Computed values

Formula & Theory & Nb-N distance (new bond in the first product) [Å] & Nb-N Mayer bond order (new bond in the first product) & Hirshfeld charge on the Nb in the first product [e] & H-I distance (new bond in the second product) [Å] & H-I Mayer bond order (new bond in the second product) \\
\hline
vapor-phase conversion of NbI$_{5}$ to Nb(N(CH$_{3}$)$_{2}$)I4 by protonolysis with HN(CH$_{3}$)$_{2}$ (byproduct HI) & ωB97X-D3(BJ) & 1.88 & 1.33 & 0.56 & 1.61 & 0.99 \\